DFT results

4H-SiC [P63mc], interstitial W, 4H polytype, neutral, 1e20 defects/cm³, 300 K, relaxation-time approximation
functional: PBEsol (partly with r²SCAN force constants) + T-matrix and Boltzmann transport
remark: the same calculation in r2SCAN missed its lab check; from a small supercell, whose images affect the defect strongly; the force constants are rough
phonon frequency f_50 at 50% of the accumulated κph: 2.0 THz
phonon MFP at 50% thermal conductivity accumulation: 870 nm